Simulation summary

According to r²SCAN, Al1 Nb1 Tc1 (space group Cmcm) has a magnetic moment per atom of 0.0 Bohr magnetons per atom. According to r2SCAN+rVV10, Ba1 Cd1 Sb2 (space group I4/mmm) has a ρ_calc of 6.44 g/cm^3, a decomposition energy ΔEd (compound minus competing phases) of 14 meV atom⁻¹, an E_coh of 3.05 eV atom⁻¹ and a DOS at the Fermi level of 0.15 per eV per atom. In experiments on it, the density is 6.56 g/cm³ (SrZnBi2 type, single crystal, X-ray density, X-ray diffraction). According to r²SCAN, Ac1 Ir1 Si3 (space group I4mm) has a volume per atom of 19 Å3/atom. At the GGA-PBE level, Cr1 Cs1 F6 Ni1 (space group Imma) shows a formation energy from the elements of -2.4 eV atom⁻¹. According to r2SCAN+U, K2FeTcO6 (space group Fm-3m) has a formation energy from the elements of -1.7 eV atom⁻¹. At the r²SCAN level, C4 Sc2 Ta1 V1 (space group P6_3/mmc) shows a ρ_calc of 6.87 g/cm^3, an E_coh of 7.15 eV atom⁻¹ and a DOS at the Fermi level of 0.25 per eV per atom. At the GGA-PBE level, Al3 Si3 Ta1 V2 (space group C2) shows a modulus of rigidity (G) of 85 GPa and a Young's modulus of 215 GPa. At the GGA-PBE level, B4 Ni4 Tm1 (space group P4_2/nmc) (remark: 4f moments left out) shows a magnetic moment per atom of 0.0 Bohr magnetons per atom.